## MgO (Fm-3m), N on O's site next to Na on Mg's site, charge +1, spin 1/2, about Cs symmetry, nucleus: Mg with 5 O at 1.93 to 2.15 Å and 1 N at 1.97 Å, 1.97 Å from the atom with the most spin
PBEsol on HSE06 geometries results
remark: this charge is never the stable one
C_Q(²⁵Mg): 10.5 MHz
integrated spin magnetization in the atom's Voronoi volume: -0.003 electrons